{"compound": "TaW3Mo4", "space_group": "Pmmm", "method": "rSCAN", "remark": "doubtful: it includes the strain energy of another functional's geometry", "formation energy [eV/atom]": -0.07}
{"compound": "CrPd4Au", "space_group": "Pmmm", "method": "HISS", "volume [Å³/atom]": 15.6}
{"compound": "Pb4SSe3", "space_group": "R-3m", "method": "r2SCAN", "volume [Å³/atom]": 28.7}
{"compound": "PdO2 (palladium dioxide)", "space_group": "P6_3mc", "method": "PET-OMat-S+D3(BJ) (machine-learned potential)", "elastic constant C44 [GPa]": 13.14, "Poisson's ratio (Hill average)": 0.261}
{"compound": "CsRbPbZn2S4", "space_group": "Cm", "method": "mTASK", "computed band gap [eV]": 2.81}
{"compound": "rock-salt BaO", "space_group": "Fm-3m", "method": "r2SCAN", "mean electronic relative permittivity": 3.881, "long-wavelength refractive index (mean over directions)": 1.970, "birefringence (extraordinary less ordinary index)": 0.000, "measured": "electronic permittivity 3.9 (from n squared), refractive index 1.98 (rock-salt, at 589 nm)"}
{"compound": "Cs2NaGaI4", "space_group": "P2/m", "method": "r2SCAN", "formation energy [eV/atom]": -1.42}
{"compound": "YTaB4", "space_group": "P6/mmm", "method": "PBEsol", "lowest optical phonon at the zone centre (negative if imaginary) [cm⁻¹]": 171.3, "resistivity from phonons at 300 K (in the basal plane) [μΩ cm]": 6.400, "resistivity from phonons at 300 K (along c) [μΩ cm]": 12.44, "electron-phonon coupling constant λ": 0.185, "electrons' mean free path at 300 K [nm]": 26.36}